clean RuAl(110) surface, ordered monolayer of the thiol C7H8S (R-SH → RS* + ½ H2, R = benzyl), coverage 3.99 molecules nm⁻², 2 per surface cell by rev-vdW-DF2 (remark: this kind of calculation missed its lab check; r2SCAN+rVV10's magnetism here may be an artefact; such changes were mostly too negative) -> work function shift relative to the uncoated surface -1.10 eV
bare α-Al2O3(1-102) slab, ordered monolayer of the thiol C10H5F17S (R-SH → RS* + H*, R = 1H,1H,2H,2H-perfluorodecyl, H* on a surface anion), coverage 2.74 molecules nm⁻², 2 per surface cell by r2SCAN+rVV10 on rev-vdW-DF2 geometries (remark: this kind of calculation missed its lab check; such changes were mostly too negative) -> surface-dipole contribution to the work function change on coating (vacuum-level step, no band bending) 0.60 eV
bare Cu(100), ordered monolayer of the amine C10H6F17N (R-NH2 → RNH2*, R = 1H,1H,2H,2H-perfluorodecyl), 2.25 molecules per nm², 1 per cell by r2SCAN+rVV10 on rev-vdW-DF2 geometries (remark: this kind of calculation missed its lab check; such changes were mostly too negative) -> work function shift relative to the uncoated surface -1.01 eV
clean GaN(10-10) surface, ordered monolayer of the thiol C7H8S (R-SH → RS* + H*, R = benzyl, H* on a surface anion), coverage 2.43 molecules nm⁻², 2 per surface cell by r2SCAN+rVV10 on rev-vdW-DF2 geometries (remark: this kind of calculation missed its lab check; such changes were mostly too negative) -> surface-dipole contribution to the work function change on coating (vacuum-level step, no band bending) -0.29 eV
bare m-ZrO2(001) surface, ordered monolayer of the thiol C10H5F17S (R-SH → RS* + H*, R = 1H,1H,2H,2H-perfluorodecyl, H* on a surface anion), coverage 1.86 molecules nm⁻², 1 per surface cell by rev-vdW-DF2 (remark: this kind of calculation missed its lab check; such changes were mostly too negative; the surface may rebuild to a lower form) -> surface-dipole contribution to the work function change on coating (vacuum-level step, no band bending) -0.17 eV
clean AlN(10-10) surface, ordered monolayer of the alcohol C10H5F17O (R-OH → RO* + H*, R = 1H,1H,2H,2H-perfluorodecyl, H* on a surface anion), coverage 3.24 molecules nm⁻², 1 per surface cell by rev-vdW-DF2 (remark: this kind of calculation missed its lab check; such changes were mostly too negative) -> surface-dipole contribution to the work function change on coating (vacuum-level step, no band bending) 1.69 eV
clean wz-ZnO(10-10) surface, ordered monolayer of the sulfonic acid C8H18O3S (R-SO3H → RSO3* + H*, R = octyl, H* on a surface anion), coverage 2.39 molecules nm⁻², 2 per surface cell by optB88-vdW on rev-vdW-DF2 geometries (remark: this kind of calculation missed its lab check; such changes were mostly too negative) -> surface-dipole contribution to the work function change on coating (vacuum-level step, no band bending) 0.25 eV
clean NiAl(110) surface, ordered monolayer of the phosphonic acid C6H7O3P (R-PO(OH)2 → RPO3* + H2, R = phenyl), coverage 4.33 molecules nm⁻², 2 per surface cell by rev-vdW-DF2 (remark: this kind of calculation missed its lab check; such changes were mostly too negative) -> work function shift relative to the uncoated surface -2.15 eV
bare Mo(110), ordered monolayer of the carboxylic acid C11H5F17O2 (R-COOH → RCOO* + ½ H2, R = 1H,1H,2H,2H-perfluorodecyl), 2.86 molecules per nm², 1 per cell by BEEF-vdW on rev-vdW-DF2 geometries (remark: this kind of calculation missed its lab check; such changes were mostly too negative; a carboxylate has bent over, and binds through its carbon too) -> work function shift relative to the uncoated surface 0.34 eV
bare Pt(111) substrate, ordered monolayer of the alcohol C4H10O (R-OH → RO* + ½ H2, R = butyl), coverage 4.28 molecules nm⁻², 2 per surface cell by rev-vdW-DF2 (remark: this kind of calculation missed its lab check; such changes were mostly too negative) -> work function shift relative to the uncoated surface -1.08 eV
bare Al(111) substrate, ordered monolayer of the carboxylic acid C8H8O2 (R-COOH → RCOO* + ½ H2, R = benzyl), coverage 3.63 molecules nm⁻², 1 per surface cell by rev-vdW-DF2 (remark: this kind of calculation missed its lab check; such changes were mostly too negative; a thicker slab binds a little more weakly) -> work function shift relative to the uncoated surface -1.29 eV
bare Ir(111) substrate, ordered monolayer of the carboxylic acid C5H10O2 (R-COOH → RCOO* + ½ H2, R = butyl), coverage 3.93 molecules nm⁻², 1 per surface cell by BEEF-vdW on rev-vdW-DF2 geometries (remark: this kind of calculation missed its lab check; such changes were mostly too negative) -> work function shift relative to the uncoated surface -1.88 eV